Calculated properties

compound & system & method & remark & result \\
\hline
CH$_3$O/Ir(211) & - & RPBE//rev-vdW-DF2 & the same calculation in rev-vdW-DF2 missed its lab check & formation energy relative to CH$_4$(g), H$_2$O(g) and H$_2$(g) 0.98 eV \\
Al(CH$_3$)$_3$F(a) → Al(CH$_3$)$_3$(a) + F(a) on the Al-terminated (110) face of Al$_3$Ta & - & harmonic transition-state theory on optB88-vdW//rev-vdW-DF2 & the same calculation in rev-vdW-DF2 missed its lab check on barriers; only an estimate, as no saddle converged & log10 of the forward rate constant in s⁻¹ at 200 °C 5.5; log10 of the forward rate constant in s⁻¹ at 300 °C 6.8; log10 of the forward rate constant in s⁻¹ at 400 °C 7.7; log10 of the reverse rate constant in s⁻¹ at 300 °C, per site at unit coverages 9.6 \\
gaseous Fe(dmap)3 & dmap: 1-dimethylamino-2-propoxo & PBE0-D3(BJ) & - & shortest center-to-ligand Fe-O distance 1.831 Å; largest Fe-O separation between central Fe and a ligand O 1.880 Å; shortest center-to-ligand Fe-N distance 2.238 Å; largest Fe-N separation between central Fe and a ligand N 3.712 Å; central Fe atomic charge from intrinsic atomic orbitals 1.71 e; QTAIM charge on the central Fe 1.81 e \\
unpassivated (010)-oriented NiSi (Pnma axes, with b the smallest lattice constant) & reaction [C5H14NSi]* + HfCl4 → Cl* + [C5H14NSi]HfCl3* at a full inhibitor layer of (dimethylamino)trimethylsilane (bound by SiMe3(NMe2) → SiC5H14N* + ½ H2; 0.9 per nm²), cell footprint 1.13 nm² & r2SCAN+rVV10 & the slab has a lower form & partial charge of the reacting Si atom at the transition state from Bader analysis 0.29 e; partial charge of the reacting N atom at the transition state from Bader analysis -1.49 e; partial charge of the reacting Hf atom at the transition state from Bader analysis 2.41 e; partial charge of the reacting Cl atom at the transition state from Bader analysis -0.67 e \\